Simulation summary

| crystal | symmetry | system | theory | remark | result |
|---|---|---|---|---|---|
| CrW5Mo3 | Imm2 | - | r2SCAN-L | doubtful: it includes the strain energy of another functional's geometry | energy of formation 0.0 eV per atom |
| SnAu4Y | P4/mmm | neutral vacancy on the Sn sublattice (V_Sn), relative to the pure elements, supercell of 24 atoms | HSE06 | doubtful: it includes the strain energy of another functional's geometry | defect formation energy 1.0 eV |